DFT results

Compound, Symmetry, Method, Voigt–Reuss–Hill shear modulus [GPa], Aggregate Young's modulus Y (VRH) [GPa], c11 [GPa], c12 [GPa], c13 [GPa]
YScAlN3, P3m1, DFT (PBEsol), 122.8, 306.6, 372.2, 131.2, 97.87